Calculated properties

Calculations on monoclinic Y₂Zr₂N₃ (C2/m) with PET-OMat-S (machine-learned potential) yield a Hill-averaged shear modulus G_H of 91.96 GPa, a polycrystalline Young's modulus (Hill) of 227.0 GPa and a ν_VRH of 0.234. With PET-MAD-S 1.6 (machine-learned potential), we obtain for cubic ScAgCuIn (F4̄3m) a Hill-averaged shear modulus G_H of 32.40 GPa, a polycrystalline Young's modulus (Hill) of 86.09 GPa, an elastic modulus C11 of 101.3 GPa, an elastic modulus C12 of 74.86 GPa, an elastic modulus C44 of 58.09 GPa and a ν_VRH of 0.329. Calculations on monoclinic BaLa₈Ir₄ (C2/m) with MACE-MPA-0 (machine-learned potential) yield a Hill-averaged shear modulus G_H of 12.71 GPa, a polycrystalline Young's modulus (Hill) of 33.97 GPa, a ν_VRH of 0.336, a longitudinal sound velocity v_l (polycrystalline) of 2.676 km/s, an aggregate shear-wave velocity V_S of 1.329 km/s and a Debye characteristic temperature from elastic data of 134.7 K. Calculations on SbTeSe (P-1) with PET-OMAD-S+D3(BJ) (machine-learned potential) (remark: doubtful) yield a Hill-averaged shear modulus G_H of 15.21 GPa, a polycrystalline Young's modulus (Hill) of 41.02 GPa, a ν_VRH of 0.349, a longitudinal sound velocity v_l (polycrystalline) of 3.084 km/s, an aggregate shear-wave velocity V_S of 1.486 km/s and a Debye characteristic temperature from elastic data of 167.1 K. Calculations on orthorhombic Ir₃Rh₃TiAl (Fmmm) with PET-OMAD-S (machine-learned potential) yield a Hill-averaged shear modulus G_H of 135.7 GPa, a polycrystalline Young's modulus (Hill) of 347.2 GPa, a highest Γ-point phonon frequency of the simulation cell of 298.1 1/cm, an alloy formation enthalpy from the Pmmm parent compounds Ir₃Rh₃Al₂ and Ir₃Rh₃Ti₂ of -7.390 meV atom⁻¹, a ν_VRH of 0.280 and a longitudinal sound velocity v_l (polycrystalline) of 5.538 km/s. With MACE-MPA-0 (machine-learned potential), we obtain for orthorhombic Zr₃Ni₄Si₃Ge (Imm2) a Hill-averaged shear modulus G_H of 102.7 GPa, a polycrystalline Young's modulus (Hill) of 254.9 GPa, a highest Γ-point phonon frequency of the simulation cell of 382.8 1/cm, an alloy formation enthalpy from the Immm parent compounds Zr₃Ni₄Ge₄ and Zr₃Ni₄Si₄ of -5.024 meV atom⁻¹, a ν_VRH of 0.241 and a longitudinal sound velocity v_l (polycrystalline) of 6.621 km/s. Calculations on rhombohedral Be₆NiZn (R3̄m) with PET-OMat-S (machine-learned potential) yield a Hill-averaged shear modulus G_H of 58.84 GPa, a polycrystalline Young's modulus (Hill) of 153.4 GPa, an elastic modulus C11 of 280.9 GPa, an elastic modulus C12 of 73.74 GPa, an elastic modulus C13 of 41.13 GPa and an elastic modulus C33 of 297.4 GPa. With PET-OMat-S (machine-learned potential), we obtain for orthorhombic Sc₂Cu₄Al₅Ga (Cmmm) a Hill-averaged shear modulus G_H of 64.40 GPa, a polycrystalline Young's modulus (Hill) of 158.4 GPa, a highest Γ-point phonon frequency of the simulation cell of 495.5 1/cm, an alloy formation enthalpy from the P6/mmm parent compounds ScCu₂Al₃ and ScCu₂Ga₃ of -7.518 meV atom⁻¹, a ν_VRH of 0.230 and a longitudinal sound velocity v_l (polycrystalline) of 6.197 km/s.